Computed values

Within r2SCAN meta-GGA, Tl substituting for Au at the Σ7 (321)[-111] symmetric tilt grain boundary in fcc Au (one Tl atom per 0.32 nm² of boundary, pulled along its normal at 0 K with the lateral lattice held, 44-site bicrystal 5.1 Å across at its narrowest with boundaries 12 Å apart, strain counted from the clean bicrystal's length) (remark: not fully relaxed) is found to have a radius of the largest void, to the nearest nucleus (at 15% strain) of 2.9 Å and a largest lateral slip between neighbouring atoms (at 15% strain) of 3.2 Å.
the Σ3 (111)[1-10] symmetric tilt grain boundary in bcc Mo (pulled along its normal at 0 K with the lateral lattice held, 30-site bicrystal 4.5 Å across at its narrowest with boundaries 14 Å apart, 520 eV cutoff, strain counted from the clean bicrystal's length) was studied in r2SCAN meta-GGA (remark: not fully relaxed), where its radius of the largest void, to the nearest nucleus (at 24% strain) equals 3.1 Å and its largest lateral slip between neighbouring atoms (at 24% strain) equals 0.3 Å.
Within r2SCAN meta-GGA, the Σ7 (321)[-111] symmetric tilt grain boundary in bcc W (pulled along its normal at 0 K with the lateral lattice held, 60-site bicrystal 5.5 Å across at its narrowest with boundaries 13 Å apart, 520 eV cutoff, strain counted from the clean bicrystal's length) (remark: not fully relaxed) is found to have a radius of the largest void, to the nearest nucleus (at 12% strain) of 2.7 Å and a largest lateral slip between neighbouring atoms (at 12% strain) of 1.3 Å.